Simulation summary

[DFT (r2SCAN)] hexagonal Ti5Ge3C [P63/mcm, hexagonal]: DOS at the Fermi level = 0.63 per eV per atom
[DFT (r2SCAN)] tetragonal Nb2VZn [P4/mmm, tetragonal]: DOS at the Fermi level = 0.85 per eV per atom
[DFT (r2SCAN)] hexagonal WB4 [P63/mmc, hexagonal]: DOS at the Fermi level = 0.089 per eV per atom
[DFT (r2SCAN)] monoclinic Cu5AgAl6 [P2/m, monoclinic]: DOS at the Fermi level = 0.23 per eV per atom
[DFT (r2SCAN)] cubic HfNiPtGa [F-43m, cubic]: DOS at the Fermi level = 0.57 per eV per atom
[DFT (r2SCAN)] tetragonal Cu15Al4Sn [P4/mmm, tetragonal]: DOS at the Fermi level = 0.26 per eV per atom
[DFT (r2SCAN)] tetragonal Zr4ZnSb [P4/mcc, tetragonal]: DOS at the Fermi level = 0.84 per eV per atom
[DFT (r2SCAN)] orthorhombic Ba3LaY2Cu6O14 [Fmm2, orthorhombic]: DOS at the Fermi level = 0.061 per eV per atom